sodium cerium molybdate [I-4, #82]; r2SCAN+U, with HSE06's ε∞; static relative permittivity: 13.5
Na4Ba3P4 [Immm, #71]; HSE; magnetic moment: 0.00 μB per atom